Calculated properties

[PBE] CSi9 in Cm, no. 8: mean atomic volume = 18.0 Å3/atom
[r2SCAN] zirconium tantalum silicide (Zr3Ta2Si3) in P63/mcm, no. 193: mean atomic volume = 17.8 Å3/atom